With DFT-PBEsol, we obtain for the band of the O-H stretch of OH bonded to Hf (the highest in wavenumber of 3 such; one mode per cell) at the reacting site before the step Hf-O-H* + Zr(NMe2)4 → Hf-O-Zr(NMe2)3* + HNMe2 (earlier: HfCl4 binds at O-H and loses Cl as HCl, then H2O replaces the grafted group's Cl with OH, releasing HCl (three times)) on alpha-cristobalite SiO$_{2}$ (101) surface carrying 4.9 × 10¹⁴ single silanols/cm² (1.6 nm² surface cell) (remark: such values missed their lab check in r2SCAN+rVV10) a harmonic vibrational frequency of 3828 cm⁻¹.